crystal & symmetry & functional & result & experimental value \\
\hline
ZnMnSi2O6 & C2/c & HSE06 & ε_inf 2.92; refractive index (RI) 1.71; n_max − n_min 0.044; sub-bandgap reflectance 0.069; electronic polarizability 10.8 Å³ per formula unit & - \\
NdPO4 & P21/c & HSE06 & ε_inf 3.18; refractive index (RI) 1.78; n_max − n_min 0.065; sub-bandgap reflectance 0.079; electronic polarizability 7.40 Å³ per formula unit & refractive index 1.793 (monazite, at 589 nm, least principal value, natural mineral) \\
Ca2(BO3)Cl & P2_1/c & HSE06 & ε_inf 2.81; refractive index (RI) 1.68; n_max − n_min 0.055; sub-bandgap reflectance 0.064; electronic polarizability 9.35 Å³ per formula unit & - \\
SrCaSn2O6 & Pmc2_1 & HSE06 & ε_inf 3.79; refractive index (RI) 1.95; n_max − n_min 0.005; sub-bandgap reflectance 0.103; electronic polarizability 14.8 Å³ per formula unit & - \\
Li3CeBi2 & P-3m1 & r2SCAN and HSE06 & ε_inf 14.2; ionic part of the relative permittivity 12.1; refractive index (RI) 3.77; n_max − n_min 0.019; sub-bandgap reflectance 0.338; electronic polarizability 28.3 Å³ per formula unit & - \\
C6H12K2MnN8O16 & P-1 & HSE06 & ε_inf 2.76; refractive index (RI) 1.66; n_max − n_min 0.403; sub-bandgap reflectance 0.062; electronic polarizability 40.7 Å³ per formula unit & - \\
K5AuP2 & P63/mmc & HSE06 & ε_inf 5.03; refractive index (RI) 2.24; n_max − n_min 0.465; sub-bandgap reflectance 0.147; electronic polarizability 34.6 Å³ per formula unit & - \\
Sr2CaO3 & Fddd & HSE06 & ε_inf 3.37; refractive index (RI) 1.83; n_max − n_min 0.001; sub-bandgap reflectance 0.087; electronic polarizability 10.1 Å³ per formula unit & - \\
bromapatite (Ca5(PO4)3Br) & - & HSE06 & ε_inf 2.85; refractive index (RI) 1.69; n_max − n_min 0.015; sub-bandgap reflectance 0.066; electronic polarizability 25.4 Å³ per formula unit & refractive index 1.682 (apatite, at 589 nm, in the basal plane) \\
Sr3CaRhO6 & R-3c & PBEsol+U & ε_inf 6.21; ionic part of the relative permittivity 9.42; refractive index (RI) 2.49; n_max − n_min 0.060; sub-bandgap reflectance 0.182; electronic polarizability 23.1 Å³ per formula unit & - \\
BaSr2CrF8 & P-1 & HSE06 & ε_inf 2.19; refractive index (RI) 1.48; n_max − n_min 0.018; sub-bandgap reflectance 0.037; electronic polarizability 13.4 Å³ per formula unit & - \\
CuPt-ordered InGaP2 & - & r2SCAN & ε_inf 9.71; ionic part of the relative permittivity 2.63; refractive index (RI) 3.12; n_max − n_min 0.009; sub-bandgap reflectance 0.264; electronic polarizability 16.3 Å³ per formula unit & - \\